RbIn(SeO₄)₂ (space group #148) was studied in r²SCAN, where its occupation n_4p per Rb atom equals 6.0, its mean energy of the filled rubidium 4p states measured from the valence band edge equals -7.64 eV, its occupation n_5s per In atom equals 0.5, its mean energy of the filled indium 5s states measured from the valence band edge equals -5.81 eV, its occupation n_5p per In atom equals 0.7 and its mean energy of the filled indium 5p states measured from the valence band edge equals -4.42 eV.
Y₆SnAs₃S₂ (space group #12) was studied in r²SCAN, where its stiffness matrix element C11 equals 171 GPa, its stiffness matrix element C12 equals 30.2 GPa, its stiffness matrix element C13 equals 31.9 GPa, its stiffness matrix element C22 equals 135 GPa, its stiffness matrix element C23 equals 67.4 GPa and its stiffness matrix element C33 equals 136 GPa.